Computed values

Compound, System, Functional, Remark, Result
α-cristobalite SiO2(101) surface with 4.9 single silanol groups per nm², "band of the Si-O stretch of OH bonded to Ga and Si (one mode per cell) at the reacting site before the step Ga-O-H* + HfCl4 → Ga-O-HfCl3* + HCl (earlier: GaMe3 binds at O-H and loses Me as CH4, then H2O replaces the grafted group's Me with OH, releasing CH4 (twice)), cell area 1.6 nm²", PBEsol, another conformer than in r2SCAN+rVV10, mean length of the stretching bonds 1.691 Å
bare Ru(0001) surface, "band of the symmetric C-H stretch of CH3 bonded to In (2 modes per cell) at the reacting site after the step InMe3 → InMe2* + Me*, cell area 1.0 nm²", r2SCAN+rVV10, the product may have lower forms, mean length of the stretching bonds 1.092 Å; Cartesian force constant between the bond's two atoms (along the bond) 30.8 eV/Å²